Q: What does rev-vdW-DF2 give for Hf(HCl)(NH2)Cl2 adsorbed on the Hf/N termination of HfN(100) (remark: the program warned about an electronic state)?
A: The shortest Hf–N bond length between adsorbate and surface is 2.10 angstrom, the d_min(Hf_ads-Hf_surf) is 3.08 angstrom, the shortest Cl–Hf bond length between adsorbate and surface is 2.62 angstrom, the shortest N–Hf bond length between adsorbate and surface is 2.28 angstrom, the maximum Hf-Cl bond length within the adsorbate is 2.83 angstrom and the internal Cl-H bond length of the adsorbate is 1.31 angstrom.